First-principles data

compound & space group & case & method & remark & result & experiment \\
\hline
Te₂SeO₇ & Pmn2₁, orthorhombic & point defect Teᵢ, in equilibrium with the phases into which the crystal would decompose & r²SCAN+rVV10 with HSE06 band edges & further charges may be stable & formation energy with the Fermi level at midgap 3.30 eV & - \\
VFe₄AlSi₂ & R3̄m, rhombohedral & (0001)-oriented surface, top layer Fe, then Si & r2SCAN & - & vacuum work function 3.89 eV & - \\
ordered Sr₀.₅Ca₀.₅Te & R3̄m, rhombohedral & (213̄4)-oriented surface, top layer SrCaTe₂, then SrCaTe₂ & r²SCAN+rVV10 & - & surface formation energy 0.64 J/m2 & - \\
BaSc₂Te₄ & Pnma, orthorhombic & point defect Hᵢ & r²SCAN+rVV10 with HSE06 band edges & - & (-/+) thermodynamic transition level above the valence band edge 0.60 eV; (-/+) thermodynamic transition level below the conduction band edge 0.44 eV & - \\
Ba2La3Si7 & P-62m & (11-20) surface, ending in half a plane of La over Ba2Si & r2SCAN & - & vacuum work function 2.41 eV & - \\
beta-SiC & - & point defect P_Si & HSE06 & further charges may be stable & (0/+) thermodynamic transition level below the conduction band edge 0.04 eV & SiC (4H, P63mc): defect level below the conduction band = 120 meV (for P, donor, cubic site) \\
T-La₂CuO₄ & I4/mmm, tetragonal & (103)-oriented surface, top layer a half layer of O, then O and La, from the bulk band edges & r2SCAN & - & ionisation energy 4.58 eV & - \\
CaF2 & Pnma & La on Ca's site, in the growth that favours it most & r²SCAN with HSE06 band edges & further charges may be stable & formation energy E_f of the defect with charge +1 for a Fermi level at the top of the valence band -7.07 eV & - \\
AuOF & R-3 & Cl on O's site & r²SCAN with HSE06 band edges & - & emission FWHM at 300 K for hole capture in charge state 0 0.31 eV & - \\
ZnMoTeO₆ & P2₁2₁2, orthorhombic & point defect V_O, site 4c at 0.15 0.28 0.57, in the growth that favours it most & r²SCAN+rVV10 with HSE06 band edges & - & formation energy E_f of the defect with charge +2 for a Fermi level at the top of the valence band -3.14 eV; formation energy E_f of the defect with charge +1 for a Fermi level at the top of the valence band -0.12 eV; formation energy E_f of the defect with charge -1 for a Fermi level at the top of the valence band 6.62 eV; formation energy E_f of the defect with charge -2 for a Fermi level at the top of the valence band 9.58 eV & - \\
wurtzite BeO & - & hydrogen interstitial migration, 1+ charge state & CCSD(T) embedded in RPA+ & this method missed its lab check & migration energy barrier Em within the (0 0 1) plane 0.77 eV & - \\
Bi₂O₂Se & C2/c, monoclinic & point defect Seᵢ, in the growth that favours it most & r²SCAN+rVV10 with HSE06 band edges & further charges may be stable & formation energy E_f of the defect with charge 0 for a Fermi level at the top of the valence band 1.63 eV; formation energy E_f of the defect with charge -1 for a Fermi level at the top of the valence band 3.27 eV & - \\
AgCdInSe₃ & Cm, monoclinic & point defect In_Cd, in the growth that favours it most & r²SCAN+rVV10 with HSE06 band edges & - & formation energy E_f of the defect with charge +1 for a Fermi level at the top of the valence band -0.38 eV; formation energy E_f of the defect with charge 0 for a Fermi level at the top of the valence band 0.35 eV & - \\
Bi₂WO₄(TeO₃)₂ & C2/c, monoclinic & point defect Sn_Bi, in the growth that favours it most & r²SCAN+rVV10 with HSE06 band edges & - & formation energy with the Fermi level at midgap 1.72 eV & - \\
Mg₂GaPN₄ & Pmn2₁, orthorhombic & self-localized electron & r2SCAN & no self-trapped carrier was found & energy gain upon self-trapping 0.00 eV & - \\
BaHgSe₂ & Pmc2₁, orthorhombic & point defect K_Ba, site 2a at 0 0.39 0.32 & r²SCAN+rVV10 with HSE06 band edges & - & (-/0) thermodynamic transition level above the valence band edge 0.06 eV; (-/0) thermodynamic transition level below the conduction band edge 1.50 eV & - \\
MgZnSn₂As₄ & I4̄, tetragonal & point defect Mg_Zn, in the growth that favours it most & r²SCAN+rVV10 with HSE06 band edges & - & formation energy with the Fermi level at midgap -0.05 eV & - \\
wurtz-stannite Ag₂CdSiS₄ & - & - & r2SCAN & - & ΔE_hull 0.0 meV per atom; crystal binding energy relative to isolated atoms 3.49 eV/atom; density 4.52 g/cm^3 & - \\
Ni₅SiS₂ & I4/mmm, tetragonal & - & r²SCAN+rVV10 & - & exfoliation energy 30.2 meV/Å^2; E_exf per atom 46 meV per atom; single-layer electronic density of states at the Fermi energy 0.40 per eV per atom; work function of the layer 5.31 eV; layer thickness d (between outermost atomic centres) 6.06 angstrom & - \\
BaAuSF & Cmme, orthorhombic & point defect Ba_Au & r²SCAN with HSE06 band edges & further charges may be stable & unpaired electron count at charge +1 0.00; unpaired electron count at charge 0 1 & - \\
Ruddlesden-Popper Sr₃Fe₂O₆ & - & (001)-oriented surface, top layer O, then Sr & r²SCAN+U & - & displacement of surface oxygen atoms away from the middle of the slab -0.01 angstrom & - \\
MnTiO₄ & P2₁/c, monoclinic & (111̄)-oriented surface, top layer O, then MnTiO₂, from the bulk band edges & r²SCAN+U & - & electron affinity 6.28 eV & - \\
Ti₄C₃O & Cmmm, orthorhombic & (110)-oriented surface, top layer a half layer of CO, then 2 Ti & r2SCAN & - & directionally averaged tensile surface stress -1.4 N/m & - \\
LaRu₂P₂ & I4/mmm, tetragonal & (001)-oriented surface, top layer P, then 2 Ru and, on the other side, top layer La, then P & r2SCAN & - & average surface formation energy 1.08 J/m2; mean direction-averaged surface stress (tensile positive) 0.1 N/m & - \\
InGeS3 & P-31m & In vacancy, in the growth that favours it most & r²SCAN+rVV10 with HSE06 band edges & further charges may be stable & formation energy E_f of the defect with charge +1 for a Fermi level at the top of the valence band 3.28 eV; formation energy E_f of the defect with charge 0 for a Fermi level at the top of the valence band 3.66 eV; formation energy E_f of the defect with charge -1 for a Fermi level at the top of the valence band 4.69 eV; formation energy E_f of the defect with charge -2 for a Fermi level at the top of the valence band 5.58 eV; formation energy E_f of the defect with charge -3 for a Fermi level at the top of the valence band 7.08 eV & - \\
Sr₂CuO₂(CO₃) & I4/m, tetragonal & (101)-oriented surface, top layer Cu₂O₂, then O, from the bulk band edges & HSE06 & - & ionisation energy 5.19 eV & - \\
C₁₄H₁₄CoN₈O₂ & P2₁/c, monoclinic & - & r²SCAN+rVV10 & - & calculated band gap of the monolayer 1.19 eV & - \\
quartz-type GeO₂ & - & point defect As_Ge & r²SCAN with HSE06 band edges & - & (-/+) thermodynamic transition level above the valence band edge 4.16 eV; (-/+) thermodynamic transition level below the conduction band edge 1.31 eV & - \\
TiS3 & P21/m & S vacancy, site 2e at 0.62 0.25 0.83, in the growth that favours it most & r²SCAN+rVV10 with HSE06 band edges & - & formation energy E_f of the defect with charge 0 for a Fermi level at the top of the valence band 0.23 eV & - \\
CuMg2GaS4 & I-42m & Mg vacancy & r²SCAN with HSE06 band edges & further charges may be stable & (2-/-) thermodynamic transition level above the valence band edge 1.54 eV; (2-/-) thermodynamic transition level below the conduction band edge 1.41 eV & - \\
ferroelectric orthorhombic ZrO₂ & - & point defect Pt_Zr & HSE06 & - & (+/2+) thermodynamic transition level above the valence band edge 0.26 eV; (+/2+) thermodynamic transition level below the conduction band edge 5.24 eV; (0/+) thermodynamic transition level above the valence band edge 1.07 eV; (0/+) thermodynamic transition level below the conduction band edge 4.44 eV; (-/0) thermodynamic transition level above the valence band edge 2.87 eV; (-/0) thermodynamic transition level below the conduction band edge 2.64 eV & - \\
Tl₂Te₃ & C2/c, monoclinic & (001)-oriented surface, top layer a half layer of Te, then Te and Tl, from the bulk band edges & r²SCAN+rVV10 & - & electron affinity 4.06 eV & - \\